Calculated properties

Al₂InN₆Sc₃ (space group C2/m) / LDA (remark: doubtful) / hole mass (harmonic mean over directions) 0.703 m_e
Hf2VS4Se2 (space group Cm), sheet, 2 layers / PBE+D3(BJ) / mean distance to the nearest neighbour 2.485 Å / height between the outermost atoms 8.997 Å / mean spacing of the layers 5.835 Å